Q: What does DFT (r2SCAN) give for tetragonal Cs2RbAgF4 (I4/mmm, tetragonal)?
A: The formation energy is -2.4 eV/atom.

Q: What does DFT-PBE give for hexagonal CoNiP (P-62m)?
A: The formation energy is -0.6 eV/atom.

Task: estimate the DFT (r2SCAN) result for tetragonal TiBeC (P4/nmm, tetragonal).
Answer: formation energy -0.4 eV/atom

Q: What does r2SCAN+rVV10 give for trigonal FeIn2O5H (P-3m1, trigonal)?
A: The formation energy is -1.7 eV/atom.

Task: estimate the DFT (r2SCAN) result for rhombohedral ThMo6As2S6 (R-3, rhombohedral).
Answer: formation energy -0.8 eV/atom

Task: estimate the r2SCAN+rVV10 result for triclinic BaSbO2(OH)3 (P1, triclinic).
Answer: formation energy -1.7 eV/atom

Q: What does r2SCAN+rVV10 give for orthorhombic NiMnS2 (Pna2_1, orthorhombic)?
A: The formation energy is -0.7 eV/atom.

Task: estimate the hybrid DFT (HSE06) result for tetragonal LiScO2 (I4_1/amd, tetragonal).
Answer: formation energy -3.1 eV/atom